Task: estimate the DFT (r2SCAN) result for SnNi₂Co₂Y (#65).
Answer: average distance from Co to its 8 nearest neighbors 2.578 Å

Q: What does DFT (PBEsol) give for LaCo2PtAl2 (Cccm)?
A: The average distance from Co to its 8 nearest neighbors is 2.569 Å.

Q: What does DFT (PBEsol) give for Sc3Rh3FeCo2Cd3 (Imm2)?
A: The average distance from Co to its 8 nearest neighbors is 2.690 Å.

Task: estimate the DFT (PBEsol) result for Cd₃CoFe₂Rh₃Sc₃ (#44).
Answer: average distance from Co to its 8 nearest neighbors 2.681 Å

Q: What does DFT (PBEsol) give for Cu₄PtCoSc₆ (#12)?
A: The average distance from Co to its 8 nearest neighbors is 2.746 Å and the average distance from Pt to its 8 nearest neighbors is 2.767 Å.

Q: What does DFT (PBEsol) give for Al₂Pt₂CoLa (#66)?
A: The average distance from Co to its 8 nearest neighbors is 2.613 Å.

Task: estimate the DFT (r2SCAN) result for Bi₃RuCo₅Mn₃ (#44).
Answer: average distance from Co to its 8 nearest neighbors 2.665 Å